Simulation summary

We ran HSE on Na2ZnCl2F2 in C2/m and found that its theoretical Eg (direct) is 6.05 eV and its theoretical Eg^SOC is 5.94 eV.
When the 237Np Mössbauer spectrum of tetragonal sodium neptunium selenide Na₄NpSe₅ in I4/m, #87 is calculated with r2SCAN+rVV10, the Np isomer shift δ (vs. NpAl₂) is -22 mm/s.
We ran r²SCAN on orthorhombic MnIr₃Al₄ intermetallic in Pmmm, #47 and found that its saturation magnetisation μ_0M_s is 0.31 T and its spin polarization at EF is -10 %.
We ran r²SCAN on cubic magnesium nickel boride Mg₂Ni₂₁B₆ in Fm-3m, #225 and found that its electronic DOS at the Fermi energy is 0.58 per eV per atom.
When monoclinic niobium sulfide NbS in Cm, #8 is calculated with r²SCAN, the average atomic basin volume of niobium from Bader analysis is 15.3 Å3 and the average atomic basin volume of sulfur from Bader analysis is 18.2 Å3.
We ran r²SCAN on hexagonal barium gallium silicide BaGaSi in P-6m2, #187 and found that its number of electrons in occupied 5p states per Ba atom is 6.0, its band center ε_5p − EF of occupied Ba states is -13.77 eV, its number of electrons in occupied 4s states per Ga atom is 1.1, its band center ε_4s − EF of occupied Ga states is -7.29 eV, its number of electrons in occupied 4p states per Ga atom is 2.7 and its band center ε_4p − EF of occupied Ga states is -3.10 eV.
When Cu2C4N2H4SI2 in P-1 is calculated with r2SCAN+rVV10, the number of electrons in occupied 3d states per Cu atom is 9.8, the centroid of the occupied Cu 3d PDOS (E_VBM = 0) is -1.41 eV, the number of electrons in occupied 2p states per C atom is 2.3, the centroid of the occupied C 2p PDOS (E_VBM = 0) is -6.81 eV, the number of electrons in occupied 2p states per N atom is 3.1 and the centroid of the occupied N 2p PDOS (E_VBM = 0) is -6.80 eV.
When triclinic cesium indium tin fluoride CsInSn₂F₈ in P-1, #2 is calculated with r²SCAN, the number of electrons in occupied 5p states per Cs atom is 5.9, the centroid of the occupied Cs 5p PDOS (E_VBM = 0) is -6.49 eV, the number of electrons in occupied 5s states per In atom is 0.4, the centroid of the occupied In 5s PDOS (E_VBM = 0) is -6.40 eV, the number of electrons in occupied 5p states per In atom is 0.6 and the centroid of the occupied In 5p PDOS (E_VBM = 0) is -4.59 eV.